Simulation summary

gas-phase reaction Si(CH3)3(N(CH3)2) + HOSiH2OSiH2OH → Si(CH3)3(OSiH2OSiH2OH) + HN(CH3)2, second reactant: a molecular model of a pair of neighbouring silanols; surface modeled: silica / ωB97X-D3(BJ) / reaction entropy at 298 K and 1 bar: -17.7 J/(mol K) / zero-point contribution to the reaction enthalpy: 4.5 kJ/mol